| Crystal | Case | Functional | TS Al···N distance (bond cleavage) [Å] | ν_imag of the transition state (magnitude, slab frozen) [cm-1] | q_Bader(ads) at the TS [e] | ZPE correction to the forward barrier [eV] |
|---|---|---|---|---|---|---|
| N(CH3)2 transfer from Al(N(CH3)2)3Cl* to the Al-terminated Ni2Al3(10-11) surface to give Al(N(CH3)2)2Cl* and N(CH3)2* | - | rev-vdW-DF2 | 2.97 | 96 | -1.81 | -0.09 |
| reaction Al(Me-amd)Cl* → AlCl* + Me-amd* on Al-terminated NiAl(100) | Me-amd: N,N'-dimethylacetamidinate | rev-vdW-DF2 | 2.51 | 97 | -1.32 | 0.01 |
| reaction AlH2(N(CH3)2)* → AlH2* + N(CH3)2* on Al/Cu-terminated θ-CuAl2(101) | - | rev-vdW-DF2 | 3.10 | 158 | -0.48 | -0.06 |
| reaction Al(CH3CH(CH2)CH3)(iPr-amd)* → Al(CH3CH(CH2)CH3)* + iPr-amd* on Al/Cu-terminated η2-CuAl(001) (axes b < c < a) | iPr-amd: N,N'-diisopropylacetamidinate | rev-vdW-DF2 | 2.57 | 63 | -0.39 | 0.01 |